An In atom (bonded to 5 O; 2.71 Å from the defect) at interstitial H (charge -1; as a hydroxyl; nearest metals In at 2.7 Å, In at 2.7 Å, In at 2.9 Å, In at 3.0 Å and Ga at 3.0 Å) in amorphous phase of In-Ga-Zn-O with 3:1:1 cation stoichiometry was studied in DFT-r2SCAN (remark: such values missed their lab check, which had only other elements; a learned potential made the glass; metals trap two of the electrons, and in HSE06 such forms are almost never as stable as charge +1), where its indium-115 quadrupolar coupling C_Q equals 271 MHz and its η<sub>Q</sub> equals 0.68.